Calculations on the (21-31) surface of HoAu3Al7 [R-3c] with PBEsol yield an E$_{surf}$ of 1.4 J/m^2.
Calculations on the (001) surface of CaNbO3 [Pnma] with PBEsol yield an E$_{surf}$ of 1.4 J/m^2.
Calculations on orthorhombic Ta$_2$Au(0 0 1) surface [No. 69] with r2SCAN yield an E$_{surf}$ of 1.8 J/m^2.
With r2SCAN, we obtain for rhombohedral Mg$_2$Pd$_4$AlSn(0001) surface [No. 166] an E$_{surf}$ of 1.3 J/m^2.
With r2SCAN+rVV10, we obtain for the (010) surface of Rb2MgTe2 [Ibam] an E$_{surf}$ of 0.2 J/m^2.
With r2SCAN+rVV10, we obtain for rhombohedral Sb$_2$TeSe$_2$(01-18) surface [No. 160] an E$_{surf}$ of 0.3 J/m^2.
Calculations on cubic KAlO$_2$(1 1 1) surface with r2SCAN (remark: perhaps lowered by a distortion) yield an E$_{surf}$ of 1.0 J/m^2.
Calculations on the (10-1) surface of Fe3Al2Si3 [P-1] (no spin) with r2SCAN yield an E$_{surf}$ of 2.0 J/m^2.
With r2SCAN, we obtain for monoclinic Cu$_2$SiS$_3$(1 1 0) surface an E$_{surf}$ of 0.4 J/m^2.
With r2SCAN+rVV10, we obtain for tetragonal AgCu$_2$SbTe$_4$(1 1 1) surface [No. 121] an E$_{surf}$ of 0.4 J/m^2.
Calculations on orthorhombic InGaN$_2$(1 1 0) surface [No. 26] with r2SCAN yield an E$_{surf}$ of 1.5 J/m^2.
Calculations on the (100) surface of half-Heusler TiPtSn [F-43m] with r2SCAN yield an E$_{surf}$ of 1.9 J/m^2.
Calculations on tetragonal V$_5$Si$_3$(1 1 2) surface with r2SCAN yield an E$_{surf}$ of 2.6 J/m^2.
Calculations on triclinic As$_{16}$S$_{17}$(0 1 -2) surface [No. 1] with r2SCAN+rVV10 yield an E$_{surf}$ of 0.1 J/m^2.
With r2SCAN, we obtain for the (10-11) surface of Hf4N3 [R3m] an E$_{surf}$ of 2.0 J/m^2.
Calculations on tetragonal Cd$_4$Te$_2$SeS(1 1 0) surface [No. 121] with r2SCAN+rVV10 yield an E$_{surf}$ of 0.4 J/m^2.